DFT results

[r2SCAN+rVV10] TlBr₂I (C2/m, monoclinic): hole conductivity effective mass (directional harmonic mean) = 1.156 m0
[r²SCAN] Rb4BeAs2 (R-3m): hole conductivity effective mass (directional harmonic mean) = 1.935 m0
[r²SCAN] KLiMgS₂ (I-4m2, tetragonal): hole conductivity effective mass (directional harmonic mean) = 1.183 m0
[r²SCAN] Ca₄SSe₂Te (P-4m2, tetragonal): hole conductivity effective mass (directional harmonic mean) = 2.120 m0
[LDA] TeSeO6 (R32), 2 + 2 superlattice (remark: doubtful): hole conductivity effective mass (directional harmonic mean) = 2.568 m0
[r²SCAN] Li2Zn2PSb (R3m): hole conductivity effective mass (directional harmonic mean) = 0.167 m0, Hill shear modulus = 38.09 GPa, Hill Young's modulus EH = 93.19 GPa, stiffness matrix element C11 = 103.4 GPa, stiffness matrix element C12 = 35.05 GPa
[mTASK] CsInRuH₆ (P312, trigonal) (remark: doubtful): hole conductivity effective mass (directional harmonic mean) = 2.579 m0
[HSE06] Ba₂AlNbO₆ (Fm-3m, cubic) (remark: doubtful): hole conductivity effective mass (directional harmonic mean) = 1.196 m0
[AM05] Mg₅S₄Se (I4/mmm, tetragonal): hole conductivity effective mass (directional harmonic mean) = 0.467 m0
[r²SCAN] In₄Bi₃SbS₁₂ (Pm, monoclinic) (remark: doubtful): hole conductivity effective mass (directional harmonic mean) = 1.357 m0
[r²SCAN] Na2CsNbO4 (I-42m) (remark: doubtful): hole conductivity effective mass (directional harmonic mean) = 2.449 m0
[SCAN] RbTaSe2 (P-6m2): hole conductivity effective mass (directional harmonic mean) = 0.581 m0